Computed values

At the r2SCAN level, ThPtSb₃ (thorium platinum antimonide) in Pbcm shows a volume of 25.7 Å³/atom. According to r2SCAN+rVV10, Cs₃BiTe₃ (cesium bismuth telluride) in Pnma (spin polarisation off) has a volume of 51.1 Å³/atom. According to r2SCAN, ReGaGe (rhenium gallium germanide) in I4mm has a volume of 14.4 Å³/atom. According to r2SCAN, double perovskite Ba₂ScSbO₆ has a volume of 13.9 Å³/atom. According to r2SCAN, Mg₃B₄O in P3m1 has a volume of 10.1 Å³/atom. At the HSE06 level, Bi₂ZnTiO₆ (bismuth zinc titanium oxide) in R3 shows a volume of 12.9 Å³/atom. According to r2SCAN+rVV10, TlBiSe₂ (thallium bismuth selenide) in P4/mmm has a volume of 27.8 Å³/atom. At the r2SCAN+U level, Li₄WO₅ (lithium tungsten oxide) in P1̄ shows a volume of 8.9 Å³/atom. According to r2SCAN+rVV10, Ti5BeSb3 in P63/mcm (no spin) has a volume of 17.0 Å³/atom. According to r2SCAN, Suzuki-type Na₆CdCl₈ has a volume of 23.5 Å³/atom. At the r2SCAN level, BaCaNb₂O₆ (barium calcium niobium oxide) in R32 shows a volume of 13.2 Å³/atom. According to r2SCAN, BaLaAlTiO₆ in F4̄3m has a volume of 11.8 Å³/atom. At the r2SCAN level, Fe3Sb in Pm-3n shows a volume of 14.0 Å³/atom. At the HSE06 level, Be₂Si₂C₃ in I4̄m2 shows a volume of 8.7 Å³/atom. According to r2SCAN+rVV10, SiNOF₅ in P1 has a volume of 12.9 Å³/atom. At the r2SCAN level, ordered Hf₀.₅Zr₀.₅O₂ in P2₁ shows a volume of 11.3 Å³/atom. At the r2SCAN level, Ba4Zn4Sn19 in I-43m shows a volume of 30.9 Å³/atom. According to r2SCAN, Ni8Ge3O12(AsO4) in Pm has a volume of 10.0 Å³/atom. According to r2SCAN, Ni₂FeS₂ (nickel iron sulfide) in C2 has a volume of 13.8 Å³/atom. At the r2SCAN level, the Lu-Zr-Co compound Lu₅Zr₃Co₁₆ in P4̄3m shows a volume of 14.3 Å³/atom. According to r2SCAN, AlC₆As in P6₃mc has a volume of 17.2 Å³/atom. According to r2SCAN, ScTaIr2Sb2 in I-42d has a volume of 20.3 Å³/atom. According to r2SCAN+rVV10, Bi₂Mo₃Te₃ (bismuth molybdenum telluride) in P2₁/m has a volume of 29.9 Å³/atom. According to r2SCAN, CsTaWO6 in Ima2 has a volume of 15.7 Å³/atom.